{"formula": "CoCp(CO)2 adsorbed on dried amorphous SiO2, with strained, exposed Si and 1.4 free OH per nm²", "case": "coverage 0.69 per nm², intact", "xc": "r²SCAN+rVV10", "remark": "this method missed its lab check; one small patch, and a learned potential made the glass; the surface is metastable, as it has a lower form; at best metastable, as a reacted form is lower in r2SCAN+rVV10", "adsorption energy (negative if bound) [eV]": -0.85}